DFT results

Q: What does r²SCAN give for Hf3Zr3PdSb2 (space group P-62m) (+1.5% biaxial strain in the (0001) plane)?
A: The volume is 21.9 Å3/atom.